Computed values

With GGA-PBEsol, we obtain for the band of the wag of SiH2 bonded to C and Cl (one mode per cell) at the reacting site after the step SiH2Cl2(g) → SiH2Cl* + Cl* (at the two atoms of one dimer (bare Si and bare C)) on Si (001) (2×1 phase, H-capped elsewhere) (2.4 nm² cell) (remark: not checked against measurements; the product may have lower forms) an infrared intensity I⊥ (per cell, field perpendicular to the surface plane) of 55 km/mol.
With rev-vdW-DF2, we obtain for the band of the rock of NH2 bonded to Si (one mode per cell) at the reacting site after the step N-HfCl3* + NH3 → N-HfCl2(NH2)* + HCl (earlier: HfCl4 binds at N-H and loses Cl as HCl) on β-Si3N4(0001) with 6.0 NH2 and 6.0 NH per nm² (1.5 nm² cell) (remark: not checked against measurements; the product may have lower forms; less sure, as it couples to atoms that were held) an infrared intensity I⊥ (per cell, field perpendicular to the surface plane) of 13 km/mol.
Calculations on the band of the Ge-H stretch of GeH bonded to three Ge (3 modes per cell) at the reacting site after the step Ge-H* + Hf(NMe2)4 → Ge-Hf(NMe2)3* + HNMe2 on H-terminated Ge(100)-(2×1) (one H per dimer atom) (1.3 nm² cell) with r2SCAN+rVV10 (remark: not checked against measurements; this method's intensities are noisy on Si and Ge, and weak ones by twofold or more; the product may have lower forms) yield an infrared intensity I⊥ (per cell, field perpendicular to the surface plane) of 72 km/mol.
With rev-vdW-DF2, we obtain for the band of the bend of OH bonded to Si (one mode per cell) at the reacting site after the step O-H* + RuCp2 → O-Ru(C5H5)* + CpH on SiO2(101) (α-cristobalite, 4.9 single silanols/nm²) (1.6 nm² cell) (remark: not checked against measurements; the product may have lower forms) an infrared intensity I⊥ (per cell, field perpendicular to the surface plane) of 28 km/mol.
Calculations on the band of the rock of CH3 bonded to O (6 modes per cell) at the reacting site after the step O-H* + Hf(OMe)4 → O-Hf(OMe)3* + MeOH on hydroxylated α-Al2O3(0001), with 15.3 bridging OH per nm² (1.4 nm² cell) with rev-vdW-DF2 (remark: not checked against measurements; the product may have lower forms) yield an infrared intensity I⊥ (per cell, field perpendicular to the surface plane) of 5.8 km/mol.
With GGA-PBEsol, we obtain for the band of the symmetric Hf-Cl stretch of Cl bonded to Hf (one mode per cell) at the reacting site after the step HfCl4 → HfCl3* + Cl* on Cu(111) with no preadsorbed species (0.9 nm² cell) (remark: not checked against measurements; the product may have lower forms) an infrared intensity I⊥ (per cell, field perpendicular to the surface plane) of 9.8 km/mol.
With r2SCAN+rVV10, we obtain for the band of the bend of NH bonded to three Al (the lower in wavenumber of 2 such; one mode per cell) at the reacting site before the step N-H* + MoO2Cl2 → N-MoO2Cl* + HCl on saturated AlN(10-10) with one Al–NH2 bond per topmost Al and one N–H bond per topmost N (0.9 nm² cell) (remark: not checked against measurements) an infrared intensity I⊥ (per cell, field perpendicular to the surface plane) of 0.1 km/mol.
Calculations on the band of the bend of OH bonded to Ga and In (the 2nd highest in wavenumber of 3 such; one mode per cell) on a-InGaZnO4 with 6.9 surface OH sites per nm² (1.2 nm² cell) with GGA-PBEsol (remark: not checked against measurements; one small patch, and a learned potential made the glass; rough, from few k-points) yield a sum of the two in-plane components of the infrared intensity per cell of 130 km/mol.
With r2SCAN+rVV10, we obtain for the band of the up-and-down vibration of H bonded to three Ru (one mode per cell) at the reacting site before the step Cl* + H* → HCl (earlier: HCl dissociates at a bond to H) on Ru(0001) with no preadsorbed species (1.0 nm² cell) (remark: not checked against measurements) an infrared intensity I⊥ (per cell, field perpendicular to the surface plane) of 0.2 km/mol.
Calculations on the band of the O-H stretch of OH bonded to Ta (3 modes per cell) on amorphous Ta2O5 with 4.7 OH per nm² (1.3 nm² cell) with rev-vdW-DF2 (remark: not checked against measurements; one small patch, and a learned potential made the glass) yield an infrared intensity I⊥ (per cell, field perpendicular to the surface plane) of 180 km/mol.
With GGA-PBEsol, we obtain for the band of the O-H stretch of OH bonded to Hf (2 modes per cell) at the reacting site before the step Mo(CO)6 → Mo(CO)5* + CO on hydroxylated m-HfO2(-111) (2.3 terminal OH and 2.3 μ-OH per nm²) (1.3 nm² cell) (remark: not checked against measurements; rough, from few k-points) a sum of the two in-plane components of the infrared intensity per cell of 21 km/mol.
Calculations on the band of the antisymmetric Si-Cl stretch of Cl bonded to Si (one mode per cell) at the reacting site after the step SiH2Cl2(g) → SiHCl2* + H* (at the two atoms of one dimer (bare Si and bare Si)) on clean Si0.25Ge0.75(001)-2×1 (2.5 nm² cell) with GGA-PBEsol (remark: not checked against measurements; the product may have lower forms; rough, from few k-points) yield a sum of the two in-plane components of the infrared intensity per cell of 110 km/mol.